PET-OMAD-S (machine-learned potential) predicts that Au2CuAgGe8P8 [P2] has a Debye temperature ΘD from the average sound velocity of 231.8 K.

DFT-PBEsol predicts that TiPdNiAu [I4̄m2] has a Debye temperature ΘD from the average sound velocity of 347.6 K.